DFT results

Task: estimate the r2SCAN+rVV10 result for Cs3PaPu2Se6 [C2/m].
Answer: worst-axis ρ$_{0λ}$ 539 ×10⁻¹⁶ Ω m² and current spin polarisation P 100 %